First-principles data

When Ca2Ge [Fm-3m] is calculated with PET-OMAD-S (machine-learned potential) (remark: without LO-TO splitting), the highest-frequency Γ mode without LO–TO splitting is 182 cm^-1.

When Li2AuSn [F-43m] (P = 16 GPa) is calculated with PET-OMAD-S (machine-learned potential) (remark: without LO-TO splitting), the highest-frequency Γ mode without LO–TO splitting is 434 cm^-1.

We ran GGA-PBEsol on BaSe3 [P-42_1m] (remark: without LO-TO splitting) and found that its highest-frequency Γ mode without LO–TO splitting is 243 cm^-1.

We ran PET-OMAD-S (machine-learned potential) on L12 YPt3 [Pm-3m] (remark: without LO-TO splitting) and found that its highest-frequency Γ mode without LO–TO splitting is 200 cm^-1.